Simulation summary

Formula; Symmetry; Case; Theory; Remark; Energy relative to the ordered P21/m structure [meV/atom]
monoclinic hafnium titanium silicide HfTi3Si4; Pm; Pm order with 40% unlike pairs; PET-OMAD-S (machine-learned potential); -; -0.397
monoclinic BiSbSeTe2; Cm; -; r2SCAN; doubtful: it includes the strain energy of another functional's geometry; 2.199